Computed values

reaction Si2H6* → 2 SiH3* on Ru(10-15) precovered with 2.4 Me-amd per nm², 1.69 nm² cell, Me-amd: N,N'-dimethylacetamidinate | harmonic transition-state theory on optB88-vdW//rev-vdW-DF2 (remark: the same calculation in rev-vdW-DF2 missed its lab check on clean surfaces' barriers; an adsorbed state may be short-lived; the barrier may be far too high, as the path may not begin at the reactant's lowest pose; only an estimate, as no saddle converged) | common logarithm of the rate constant of the back reaction in s⁻¹ per site, at 300 °C and unit coverages 0.7
reaction Al(C2H5)2(Cp)* → Al(C2H5)2* + (Cp)* on Al-terminated Ni2Al3(10-11) | harmonic transition-state theory on optB88-vdW//rev-vdW-DF2 (remark: the same calculation in rev-vdW-DF2 missed its lab check on barriers; the barrier may be too low, as DFT didn't follow the whole path) | common logarithm of the rate constant of the back reaction in s⁻¹ per site, at 300 °C and unit coverages 5.0 | log₁₀ of the surface reaction probability per collision from the gas phase at 300 °C 0.0
dissociation of adsorbed Co(CH3CH(CH2)NC(CH3)NCH(CH3)CH3) into adsorbed Co and adsorbed CH3CH(CH2)NC(CH3)NCH(CH3)CH3 on Al/Co-terminated CoAl(110) | harmonic transition-state theory on RPBE//rev-vdW-DF2 (remark: may include the slab's own magnetism; the program warned about an electronic state; the barrier may be far too high, as the path may not begin at the reactant's lowest pose) | common logarithm of the rate constant of the back reaction in s⁻¹ per site, at 300 °C and unit coverages 4.9
dissociation of adsorbed AlH(CH3)2 into adsorbed AlH(CH3) and CH3 on Al-terminated Al3Ti(110) with 15.0 preadsorbed F atoms per nm², 1.4 nm² cell | harmonic transition-state theory on optB88-vdW//rev-vdW-DF2 (remark: the same calculation in rev-vdW-DF2 missed its lab check on clean surfaces' barriers; the surface itself rearranges; the layer rearranges into a lower form than its reference; the layer has a lower arrangement that the search missed; the barrier may be too high, as the path starts above the reactants' lowest state; the saddle has no imaginary mode on a rigid slab; the layer rearranges into a higher form than its reference, and a lower one may exist; may include a further rebuilding of the surface; the saddle is mainly another motion than the bond's breaking) | common logarithm of the rate constant of the back reaction in s⁻¹ per site, at 300 °C and unit coverages -14.6
Ta(CH3O)4(NH2)* + CH3O* formation from Ta(CH3O)5(NH2)* on the (10-11) plane of ε-TaN with a terminating N layer | harmonic transition-state theory on RPBE//rev-vdW-DF2 (remark: a bond is so stretched that an adsorbate may be little more than its pieces; an earlier saddle may be higher; no saddle was found on the path) | common logarithm of the rate constant of the back reaction in s⁻¹ per site, at 300 °C and unit coverages -6.6
SiH2CH3–H bond-breaking step SiH3CH3* → SiH2CH3* + H* on Si-terminated NiSi2(111) with 5.2 CH2CHCH2 nm⁻² preadsorbed, 1.15 nm² cell | harmonic transition-state theory on RPBE//rev-vdW-DF2 (remark: the surface itself rearranges; the layer has a lower arrangement that the search missed; the search may have missed a lower arrangement of the layer) | common logarithm of the rate constant of the back reaction in s⁻¹ per site, at 300 °C and unit coverages -1.1
dissociation of adsorbed AlH(CH3)2 into adsorbed Al(CH3)2 and H on Al/Sc-terminated Al3Sc(111) with 8.6 preadsorbed Br atoms per nm², 1.16 nm² cell | harmonic transition-state theory on r2SCAN+rVV10//rev-vdW-DF2 (remark: the same calculation in rev-vdW-DF2 missed its lab check on clean surfaces' barriers; the layer rearranges into a higher form than its reference, and a lower one may exist; an adsorbed state may be short-lived; the saddle has no imaginary mode on a rigid slab) | common logarithm of the rate constant of the back reaction in s⁻¹ per site, at 300 °C and unit coverages 7.2
Cl–H bond cleavage in adsorbed HCl on Rh(100), leaving Cl* and H* | harmonic transition-state theory on RPBE//rev-vdW-DF2 (remark: no saddle, as the path falls straight to the products; a reactant or product has no intact minimum) | common logarithm of the rate constant of the back reaction in s⁻¹ per site, at 300 °C and unit coverages 2.6
bond-breaking step N2O* → N2* + oxygen adatom on molybdenum (110) with a preadsorbed CH2CHCHCH2 density of 1.8 nm⁻², 1.12 nm² cell | harmonic transition-state theory on rev-vdW-DF2 (remark: this method missed its lab check on clean surfaces' barriers; the layer has a lower arrangement that the search missed; the layer rearranges into a higher form than its reference, and a lower one may exist; no saddle, as the path falls straight to the products) | common logarithm of the rate constant of the back reaction in s⁻¹ per site, at 300 °C and unit coverages -16.5 | log10 γ (reaction probability per gas-phase collision with the surface, no blocking by the layer, 300 °C) 0.0
CCHCC* → CCHC* + C* on an Si-terminated (210) surface of HfSi, with the axis convention b < c < a | harmonic transition-state theory on RPBE//rev-vdW-DF2 (remark: the surface itself rearranges) | common logarithm of the rate constant of the back reaction in s⁻¹ per site, at 300 °C and unit coverages 5.1
I scission step SiI3OC(CH3)(CHC(CH3)(O))* → SiI2OC(CH3)(CHC(CH3)(O))* + I* on the Co/Si termination of CoSi2(110) | harmonic transition-state theory on rev-vdW-DF2 (remark: this method missed its lab check on barriers; the saddle has no imaginary mode on a rigid slab) | common logarithm of the rate constant of the back reaction in s⁻¹ per site, at 300 °C and unit coverages -2.5 | log₁₀ of the surface reaction probability per collision from the gas phase at 300 °C 0.0
the reaction SiH2SiH2* → 2 SiH2* on Ni-terminated δ-Ni2Si(100) (axes b < a < c) precovered with 13.4 Si per nm², 1.05 nm² cell | harmonic transition-state theory on optB88-vdW//rev-vdW-DF2 (remark: the same calculation in rev-vdW-DF2 missed its lab check on clean surfaces' barriers; the barrier may be too high, as the path starts above the reactants' lowest state; the saddle has no imaginary mode on a rigid slab) | common logarithm of the rate constant of the back reaction in s⁻¹ per site, at 300 °C and unit coverages 3.8
the reaction SiH3Cl* → SiH2Cl* + H* on Si-terminated NbSi2(10-12) precovered with 16.3 F per nm², 1.53 nm² cell | harmonic transition-state theory on rev-vdW-DF2 (remark: this method missed its lab check on clean surfaces' barriers; the surface itself rearranges; an adsorbed state may be short-lived; the layer rearranges into a higher form than its reference, and a lower one may exist; the layer has a lower arrangement that the search missed; the layer rearranges into a lower form than its reference; may include a further rebuilding of the surface; only an estimate, as no saddle converged; may be too fast, as any rise to the separated fragments isn't counted) | common logarithm of the rate constant of the back reaction in s⁻¹ per site, at 300 °C and unit coverages 9.7
reaction NH3* + O* → NH2* + OH* on Sc/Si-terminated ScSi(010) (axes c < a < b) | harmonic transition-state theory on optB88-vdW//rev-vdW-DF2 (remark: the same calculation in rev-vdW-DF2 missed its lab check on barriers) | common logarithm of the rate constant of the back reaction in s⁻¹ per site, at 300 °C and unit coverages 5.0
step in which adsorbed Al(C2H5)3 and adsorbed RuF5 react to give adsorbed Al(C2H5)3F and adsorbed RuF4 on Al/Ru-terminated RuAl(110) | harmonic transition-state theory on optB88-vdW//rev-vdW-DF2 (remark: the same calculation in rev-vdW-DF2 missed its lab check on barriers; a bond is so stretched that an adsorbate may be little more than its pieces; further bonds break past the saddle) | common logarithm of the rate constant of the back reaction in s⁻¹ per site, at 300 °C and unit coverages -3.0
Si3H8* → SiH3SiH2* + SiH3* on the (111) face of NiSi, Ni/Si-terminated, with 8.6 CO nm⁻² preadsorbed, 1.16 nm² cell | harmonic transition-state theory on optB88-vdW//rev-vdW-DF2 (remark: the same calculation in rev-vdW-DF2 missed its lab check on clean surfaces' barriers; the surface itself rearranges; the layer rearranges into a higher form than its reference, and a lower one may exist; the barrier may be too high, as the path starts above the reactants' lowest state) | common logarithm of the rate constant of the back reaction in s⁻¹ per site, at 300 °C and unit coverages -15.3
dissociation of adsorbed H2O into adsorbed OH and H on Ir(111) with 1.9 preadsorbed Cp ligands per nm², 1.61 nm² cell | harmonic transition-state theory on RPBE//rev-vdW-DF2 (remark: the layer has a lower arrangement that the search missed; counts from the reactant's rearranged layer; the top may be too high, as its layer is in a higher form than the reactant's) | common logarithm of the rate constant of the back reaction in s⁻¹ per site, at 300 °C and unit coverages 8.5 | log10 γ (reaction probability per gas-phase collision with the surface, no blocking by the layer, 300 °C) -9.1
dissociation of adsorbed AlClI3 into AlI3* and Cl* on Al-terminated NiAl(100) | harmonic transition-state theory on r2SCAN+rVV10//rev-vdW-DF2 (remark: the same calculation in rev-vdW-DF2 missed its lab check on barriers) | common logarithm of the rate constant of the back reaction in s⁻¹ per site, at 300 °C and unit coverages 11.1
SiH2Cl–H bond-breaking step SiH3Cl* → SiH2Cl* + H* on Si-terminated TaSi2(10-12) with 3.9 N(CH3)2 nm⁻² preadsorbed, 1.53 nm² cell | harmonic transition-state theory on optB88-vdW//rev-vdW-DF2 (remark: the same calculation in rev-vdW-DF2 missed its lab check on clean surfaces' barriers; the surface itself rearranges; the layer rearranges into a higher form than its reference, and a lower one may exist; the saddle has no imaginary mode on a rigid slab) | common logarithm of the rate constant of the back reaction in s⁻¹ per site, at 300 °C and unit coverages 7.1
reaction Si2H6* → 2 SiH3* on Si-terminated tetragonal MoSi2(112) precovered with 1.8 C6H6 per nm², 1.65 nm² cell | harmonic transition-state theory on RPBE//rev-vdW-DF2 (remark: an adsorbed state may be short-lived) | common logarithm of the rate constant of the back reaction in s⁻¹ per site, at 300 °C and unit coverages -4.6
reaction NiCp(NO)* + H* → Ni(NO)* + CpH* on Ni(111) | harmonic transition-state theory on rev-vdW-DF2 (remark: this method missed its lab check on barriers; a ligand is bound by another atom than usual; the path's real top is probably higher; only an estimate, as no saddle converged) | common logarithm of the rate constant of the back reaction in s⁻¹ per site, at 300 °C and unit coverages 7.7
Mo(C6H6)2(NH3)_ads → Mo(C6H6)(NH3)_ads + C6H6_ads on Mo2N(001) (β phase, Mo/N surface termination) | harmonic transition-state theory on optB88-vdW//rev-vdW-DF2 (remark: the same calculation in rev-vdW-DF2 missed its lab check on barriers; an adsorbate's ring lies on the surface, and has nearly left its metal; close to its periodic image, so may depend on the cell's size) | common logarithm of the rate constant of the back reaction in s⁻¹ per site, at 300 °C and unit coverages 3.1
reaction Ti(CH3)2Cp2* → Ti(CH2)(CH3)Cp2* + H* on Si/Ti-terminated C54-TiSi2(131) (axes a < b < c) | harmonic transition-state theory on r2SCAN+rVV10//rev-vdW-DF2 (remark: the same calculation in rev-vdW-DF2 missed its lab check on barriers; an adsorbate's ring lies on the surface, and has nearly left its metal; the barrier may be too low, as DFT didn't follow the whole path) | common logarithm of the rate constant of the back reaction in s⁻¹ per site, at 300 °C and unit coverages 6.3
reaction SiH3CH3* → CH3* + SiH3* on Si-terminated IrSi(011) (axes b < a < c) precovered with 2.5 CH2CHCH2 per nm², 1.57 nm² cell | harmonic transition-state theory on optB88-vdW//rev-vdW-DF2 (remark: the same calculation in rev-vdW-DF2 missed its lab check on clean surfaces' barriers; the layer rearranges into a higher form than its reference, and a lower one may exist) | common logarithm of the rate constant of the back reaction in s⁻¹ per site, at 300 °C and unit coverages -15.1